Calculated properties

crystal; space group; case; functional; result
NaCuZrTe3; Pnma, no. 62; (001) face, 16.3 Å thick; HSE06 hybrid DFT; "average nearest-neighbor distance 2.783 Å; vertical distance between the film's topmost and bottommost nuclei 16.01 Å; smallest interatomic separation 2.516 Å"
thorium(IV) chloride (ThCl4); I41/a, no. 88; (101) face, 11.5 Å thick; HSE06 hybrid DFT; "average nearest-neighbor distance 2.718 Å; vertical distance between the film's topmost and bottommost nuclei 12.04 Å; smallest interatomic separation 2.538 Å"
Fe2PtPd; P4/mmm, no. 123; (110) face, 7.6 Å thick; DFT (PBEsol); "average nearest-neighbor distance 2.581 Å; vertical distance between the film's topmost and bottommost nuclei 5.704 Å; smallest interatomic separation 2.537 Å"
Au3Cu2Zn3; P-62m; (10-10) surface, 18.1 Å film; r2SCAN meta-GGA; "average nearest-neighbor distance 2.570 Å; vertical distance between the film's topmost and bottommost nuclei 16.21 Å; smallest interatomic separation 2.498 Å"
Ti4CO; I41md, no. 109; (110) face, 9.9 Å thick; r2SCAN meta-GGA; "average nearest-neighbor distance 2.067 Å; vertical distance between the film's topmost and bottommost nuclei 8.901 Å; smallest interatomic separation 1.979 Å"
RbAuTe; P63/mmc, no. 194; (11-20) face, 4.7 Å thick; r2SCAN meta-GGA; "average nearest-neighbor distance 2.908 Å; vertical distance between the film's topmost and bottommost nuclei 3.201 Å; smallest interatomic separation 2.601 Å"
GaBiTe2; R-3m; (10-10) surface, 5.1 Å film; r2SCAN meta-GGA; "average nearest-neighbor distance 2.936 Å; vertical distance between the film's topmost and bottommost nuclei 4.398 Å; smallest interatomic separation 2.850 Å"
Ru2Co2NiAl5; R-3m, no. 166; (11-20) face, 6.1 Å thick; DFT (PBEsol); "average nearest-neighbor distance 2.456 Å; vertical distance between the film's topmost and bottommost nuclei 4.255 Å; smallest interatomic separation 2.402 Å"
Sn4Ge4Se5Te3; Pm, no. 6; ultrathin sheet, 1 monolayer; r2SCAN+rVV10; "average nearest-neighbor distance 2.678 Å; z_max − z_min of the atomic positions 9.131 Å; lattice constant a 4.148 Å; cell parameter along the b axis 8.831 Å"
TaCoNi; I4mm, no. 107; (100) face, 7.8 Å thick; DFT (PBEsol); "average nearest-neighbor distance 2.461 Å; vertical distance between the film's topmost and bottommost nuclei 6.003 Å; smallest interatomic separation 2.378 Å"
Mg4Pt2GaGe; P-6m2, no. 187; (11-20) face, 4.4 Å thick; r2SCAN meta-GGA; "average nearest-neighbor distance 2.603 Å; vertical distance between the film's topmost and bottommost nuclei 2.568 Å; smallest interatomic separation 2.422 Å"
TaW2Mo; Fm-3m, no. 225; (110) face, 4.5 Å thick; r2SCAN meta-GGA; "average nearest-neighbor distance 2.608 Å; vertical distance between the film's topmost and bottommost nuclei 2.371 Å; smallest interatomic separation 2.582 Å"